Calculated properties

Within HSE06, a nickel–gallium defect pair (Ni_i–Ga_Si) in Si (elemental silicon) (charge 0, spin 1/2, about Cs symmetry, nucleus: Si with 1 Ni at 2.31 Å and 4 Si at 2.35 to 2.46 Å, 2.31 Å from the atom with the most spin) (remark: the isotropic part lacks core polarization) is found to have an isotropic part of the ²⁹Si hyperfine tensor of -12.4 MHz and an anisotropic part b of the silicon-29 hyperfine interaction (where A∥ = a + 2b) of -10.7 MHz.

Within HSE06, a vanadium-on-silicon substitution neighboring antisite silicon on the carbon sublattice in 4H-carborundum (4H polytype, charge +2, spin 1/2, on the hexagonal site of C and the hexagonal site of Si, about Cs symmetry, nucleus: Si with 4 C at 1.86 to 1.93 Å and 1 V at 2.64 Å, 2.64 Å from the atom with the most spin) (remark: the isotropic part lacks core polarization) is found to have an isotropic part of the ²⁹Si hyperfine tensor of -7.02 MHz and an anisotropic part b of the silicon-29 hyperfine interaction (where A∥ = a + 2b) of 0.33 MHz.

A silicon–magnesium defect pair (Si_N–Mg_Si) in beta-trisilicon tetranitride (charge 0, spin 1/2, on the N site with 3 Si at a mean 1.73 Å, about Cs symmetry, nucleus: Si with 3 N at 1.87 to 1.99 Å, part of the defect, 4.6 Å from the atom with the most spin) was studied in PBEsol on HSE06 geometries (remark: the isotropic part lacks core polarization), where its isotropic part of the ²⁹Si hyperfine tensor equals -0.35 MHz and its anisotropic part b of the silicon-29 hyperfine interaction (where A∥ = a + 2b) equals 0.19 MHz.

F on O's site next to N on O's site in HfSiO4 (I41/amd) (charge -1, spin 1/2, about Cs symmetry, nucleus: Si with 1 N at 1.63 Å, 2 O at 1.65 Å and 1 Si at 2.64 Å, with the most spin) was studied in r²SCAN on HSE06 geometries (remark: this charge is never the stable one; the isotropic part lacks core polarization), where its isotropic part of the ²⁹Si hyperfine tensor equals -540 MHz and its anisotropic part b of the silicon-29 hyperfine interaction (where A∥ = a + 2b) equals -45.9 MHz.